a single W adatom on Cu(100) with Ir in a quarter of its top layer was studied in RPBE (remark: not checked against measurements; the adatom is metastable, as it's lower once it enters or rearranges the surface; it may sink or react before it hops; the adatom is partly embedded, or the surface buckles under it; the added element's arrangement is assumed), where its barrier for exchange with a surface atom equals 0.233 eV.